Simulation summary

We ran LDA on trigonal MnIr₂ (P3̄m1, no. 164) and found that its twist of the spin spiral, by the generalised Bloch theorem is 880 ° per nm.
When rhombohedral Mn₃WO₆ (R3̄, no. 148) is calculated with LDA+U (remark: with a gain too small to trust), the twist of the spin spiral, by the generalised Bloch theorem is 171 ° per nm.